Calculated properties

* VMn₂As (Fm3̄m), (110) surface, d_slab = 4.0 Å: DFT (r2SCAN) (remark: doubtful) surface energy σ 0.92 J/m2
* Y5PtS4 (I4/mmm): r2SCAN+SOC (remark: doubtful: it includes the strain energy of another functional's geometry) ΔEf -2.08 eV per atom
* Rb₄BeP₂, (112̄0)-oriented slab, with a thickness of about 9 Å, orientation given in the ordered crystal's own axes: DFT (PBEsol) calculated direct gap Eg,dir 0.332 eV
* MnPt₄Pd₃ (I4/mmm): DFT (r2SCAN) a-axis length 3.891 angstrom, cell length c 15.85 angstrom
* paramontroseite vanadium dioxide, Si_V, 1 out of 8: DFT (r2SCAN) density of states N(E) averaged over approximately EF ± 0.4 eV 0.345 states/eV per atom, DOS spin polarization near EF 99.81 %, net magnetic moment of the simulation cell (spin only) 7 Bohr magnetons, maximum local spin moment 0.997 Bohr magnetons
* HfTi2C2 (R-3m), (11-20) surface, 9.4 Å film: SOGGA (remark: doubtful: it includes the strain energy of another functional's geometry) surface energy σ 3.13 J/m2
* Au₄InSb (P2/c), neutral In_Sb, vs. pure elements, 24 atoms/cell: hybrid DFT (HSE06) (remark: doubtful: it includes the strain energy of another functional's geometry) formation energy E_f -0.58 eV
* Ba₂MgAu (R3m), (112̄0) surface, d_slab = 9.5 Å: vdW-DF-C09 WF 1.62 eV
* Sc₃ZrPd₁₂ (P4/mmm), neutral V_Pd (site 4 of 5), vs. pure elements, 32 atoms/cell: DFT (PBEsol) formation energy E_f 1.85 eV
* LaAu2In2 (I4/mmm), (100) surface, 6.5 Å film: DFT (PBEsol) WF 3.92 eV
* Y₂Cu₂GeSn (P3m1): DFT (LDA) density of states N(E) averaged over approximately EF ± 0.2 eV 0.171 states/eV per atom
* UPO4Cl (Cmcm), (001) surface, 3.5 Å film: DFT (PBEsol) mean NN distance 1.839 angstrom, vertical distance between the film's topmost and bottommost nuclei 2.358 angstrom, shortest nearest-neighbor distance 1.561 angstrom
* Pd₂AgCuIn (R3m), (112̄0) surface, d_slab = 8.7 Å: hybrid DFT (HSE06) (remark: doubtful: the cells may differ in a second way, such as a distortion that only some of them made, so their differences needn't come from the stated change) WF 4.17 eV
* Hf₄S₃Se₅ (P3m1), Sb_Se (site 4 of 5), 1 out of 20: rVV10 substitutional energy 2.39 eV
* GeSi₃ (Pmmn), (100) surface, 7.8-Å-thick slab passivated with hydrogen: HISS ionization energy 5.29 eV
* Ca₂SnSe₄ (Pbam), (010) surface, d_slab = 11.7 Å: hybrid DFT (HSE06) calculated direct gap Eg,dir 1.517 eV
* Ba4CaF10 (I4/m), (101) surface, 10.2 Å film: DFT (r2SCAN) E_vac − E_CBM 0.85 eV
* CsKPdH₂ (I4mm), neutral K_Cs, vs. pure elements, 25 atoms/cell: DFT (r2SCAN) formation energy E_f -0.10 eV
* Ca₄RhPd₃ (P4/mmm), neutral V_Rh, 32-atom simulation cell: DFT (r2SCAN) mean outward NN displacement Δr around the defect 0.045 angstrom, displacement d_max of the most displaced host atom 0.045 angstrom
* Ag₂SnSTe₂ (Cmc2₁), (100) surface, d_slab = 19.9 Å: DFT (r2SCAN) ionization energy 5.12 eV
* ScAuZnAl (F-43m), (110) surface, 6.8 Å film: MGGAC density of states N(E) averaged over approximately EF ± 0.2 eV 0.509 states/eV per atom
* Cr3CN (Cmcm), (110) surface, 5.3 Å film: DFT (PBEsol) WF 4.27 eV
* HgSb₂ (I4₁/amd), (110) surface, d_slab = 10.3 Å: PET-OMat-S (machine-learned potential) surface energy σ 0.37 J/m2
* LaNi2O4 (C2/c), Ba substituting for La, 1 in 4: r2SCAN+rVV10 substitutional energy 3.13 eV